Simulation summary

Calculations on TbMn4Al8 in I4/mmm with r²SCAN yield a resistivity times mean free path along worst axis of 35.7 ×10⁻¹⁶ Ω m². Calculations on InAsO4 in Pnma with r²SCAN yield a bulk modulus of 85 GPa. Calculations on CaLa3P4 in Pm-3m with r2SCAN+rVV10 yield a reflectance (450 nm) of 26 %, a reflectance (550 nm) of 25 %, a reflectance (633 nm) of 24 % and a reflectance (650 nm) of 24 %. Calculations on I in Immm with r2SCAN+rVV10 yield an interband ε2 (0.5 eV) of 1.7, an interband ε2 (0.75 eV) of 1.3, an interband ε2 (1 eV) of 0.78, an interband ε2 (1.25 eV) of 0.50, an interband ε2 (1.5 eV) of 0.30 and an interband ε2 (2 eV) of 0.11.